{"compound": "Li2La2Sb3As", "space_group": "P4mm", "method": "r2SCAN+rVV10", "net magnetization [μB per atom]": 0.00}
{"compound": "MnAg11O2 (manganese silver oxide)", "space_group": "C2/m", "method": "r2SCAN meta-GGA", "net magnetization [μB per atom]": 0.00}
{"compound": "Cs2HgS2", "space_group": "I4/mmm", "method": "r2SCAN meta-GGA", "net magnetization [μB per atom]": 0.00}
{"compound": "CsLuO2 (cesium lutetium oxide)", "space_group": "P6_3/mmc", "method": "r2SCAN+rVV10", "net magnetization [μB per atom]": 0.00}
{"compound": "Zr-Fe compound ZrFe5", "space_group": "P6_3mc", "method": "r2SCAN meta-GGA", "net magnetization [μB per atom]": 1.99}
{"compound": "Pa2GeAs2", "space_group": "P4/nmm", "method": "r2SCAN meta-GGA", "net magnetization [μB per atom]": 0.00}
{"compound": "Mn2FeCl6 (manganese iron chloride)", "space_group": "Pnnm", "method": "HSE06+D3", "net magnetization [μB per atom]": 0.00}
{"compound": "Rb3Sb7 (rubidium antimonide)", "space_group": "R3", "method": "r2SCAN+rVV10", "net magnetization [μB per atom]": 0.00}
{"compound": "Fe5CoB2", "space_group": "I4/mcm", "method": "r2SCAN meta-GGA", "net magnetization [μB per atom]": 1.78}
{"compound": "CsIrAuAs (cesium iridium gold arsenide)", "space_group": "P4/nmm", "method": "r2SCAN meta-GGA", "net magnetization [μB per atom]": 0.00}
{"compound": "CrTaOF5", "space_group": "P1", "method": "r2SCAN+U", "net magnetization [μB per atom]": 0.00}
{"compound": "Ra2LaPaO6 (radium lanthanum protactinium oxide)", "space_group": "C2/m", "method": "HSE06 hybrid DFT", "net magnetization [μB per atom]": 0.00}
{"compound": "zinc tantalate", "space_group": "P312", "method": "r2SCAN+rVV10", "net magnetization [μB per atom]": 0.00}
{"compound": "Pt5SbTe3Se", "space_group": "R3m", "method": "r2SCAN meta-GGA", "net magnetization [μB per atom]": 0.00}
{"compound": "Mg3Mn5O12", "space_group": "P1", "method": "DFT (PBE)", "net magnetization [μB per atom]": 0.00}
{"compound": "K3Au3Sb2", "space_group": "R-3m", "method": "r2SCAN+rVV10", "net magnetization [μB per atom]": 0.00}